Simulation summary

Task: estimate the r2SCAN ΔSCF on r2SCAN+rVV10 geometries result for a C atom (bonded to 3 H and C; 0.4 Å below the adsorbate-free surface's top heavy atom; one of 2 alike) of intact adsorbed AlEt3 on dried a-SiO2 with strained, exposed Si atoms and 1.4 free OH groups per nm² (coverage 0.69 per nm²) (remark: its lab check passed, but had no case like this; one small patch, and a learned potential made the glass; the surface is metastable, as it has a lower form; at best metastable, as a reacted form is lower).
Answer: EB(C 1s) (adsorbate-free surface E_vac = 0, calibrated to one experimental line) 289.57 eV

Task: estimate the PBEsol ΔSCF on r2SCAN+rVV10 geometries result for a C atom (bonded to 2 H, N and C; one of 2 alike) of intact adsorbed SiH3(NEt2) on amorphous HfO2 with 6.7 OH groups/nm² (coverage 0.84 per nm²) (remark: its lab check passed, but had no case like this; one small patch, and a learned potential made the glass).
Answer: EB(C 1s) (adsorbate-free surface E_vac = 0, calibrated to one experimental line) 290.34 eV